First-principles data

## Ge3Si (P3m1)
PBEsol results
wavenumber of the lowest-lying optical phonon at the Brillouin zone centre (negative if imaginary): 57.59 1/cm